Calculated properties

Co3Ni (P4/mmm) by r²SCAN -> V_zz at the Ni nucleus -0.67 ×10²¹ V/m², EFG asymmetry (Ni) 0.00, magnitude of the Ni quadrupole coupling constant 2.61 MHz, position of the highest-frequency peak in the nickel NQR spectrum 1.31 MHz
Ba(BrO3)2·H2O (No. 15) by r²SCAN -> V_zz at the Ba nucleus 6.21 ×10²¹ V/m², EFG asymmetry (Ba) 0.68, magnitude of the Ba quadrupole coupling constant 35.4 MHz, position of the highest-frequency peak in the barium NQR spectrum 19.0 MHz, V_zz at the H nucleus 3.86 ×10²¹ V/m², EFG asymmetry (H) 0.12
SrCuSn2Se4 (Cmcm) by r²SCAN+rVV10 -> V_zz at the Sr nucleus 3.05 ×10²¹ V/m², EFG asymmetry (Sr) 0.93, magnitude of the Sr quadrupole coupling constant 22.5 MHz, position of the highest-frequency peak in the strontium NQR spectrum 3.47 MHz, V_zz at the Cu nucleus -2.25 ×10²¹ V/m², EFG asymmetry (Cu) 0.60
CaAu10Sn (No. 47) by r²SCAN -> V_zz at the Ca nucleus 2.21 ×10²¹ V/m², EFG asymmetry (Ca) 0.14, magnitude of the Ca quadrupole coupling constant 2.18 MHz, position of the highest-frequency peak in the calcium NQR spectrum 0.465 MHz, V_zz at the Sn nucleus 8.75 ×10²¹ V/m², EFG asymmetry (Sn) 0.25
SrCo2Si2 (No. 63) by r²SCAN -> V_zz at the Sr nucleus -9.07 ×10²¹ V/m², EFG asymmetry (Sr) 0.36, magnitude of the Sr quadrupole coupling constant 66.9 MHz, position of the highest-frequency peak in the strontium NQR spectrum 11.0 MHz, V_zz at the Co nucleus 4.69 ×10²¹ V/m², EFG asymmetry (Co) 0.54
Sr3Ca12La (No. 123) by r²SCAN -> V_zz at the La nucleus 2.73 ×10²¹ V/m², EFG asymmetry (La) 0.00, magnitude of the La quadrupole coupling constant 13.6 MHz, position of the highest-frequency peak in the lanthanum NQR spectrum 2.91 MHz
Tl2CeAg2Se4 (No. 12) by r²SCAN+rVV10 -> V_zz at the Tl nucleus -4.00 ×10²¹ V/m², EFG asymmetry (Tl) 0.18, V_zz at the Ag nucleus 0.60 ×10²¹ V/m², EFG asymmetry (Ag) 0.81
ErCo3Ga2 (No. 191) by r²SCAN -> V_zz at the Ga nucleus -10.0 ×10²¹ V/m², EFG asymmetry (Ga) 0.83, magnitude of the Ga quadrupole coupling constant 41.4 MHz, position of the highest-frequency peak in the gallium NQR spectrum 22.9 MHz